Q: What does r2SCAN give for an ordered alloy with Ca substituting for 1 of 16 Ru atoms in Ru (P63/mmc) (neutral Ru15Ca cell of symmetry P-6m2, in tension along [0001], other stresses relaxed) (remark: run without spin, though a magnetic state lies lower at the highest stress)?
A: The distance between the Ru-Ru neighbours that the load stretches most (at 0% tensile strain) is 2.689 Å, the distance between the Ru-Ru neighbours that the load stretches most (at 1% tensile strain) is 2.709 Å, the distance between the Ru-Ru neighbours that the load stretches most (at 2.5% tensile strain) is 2.745 Å, the distance between the Ru-Ru neighbours that the load stretches most (at 5% tensile strain) is 2.814 Å, the distance between the Ru-Ru neighbours that the load stretches most (at 7.5% tensile strain) is 2.903 Å and the distance between the Ru-Ru neighbours that the load stretches most (at 10% tensile strain) is 3.003 Å.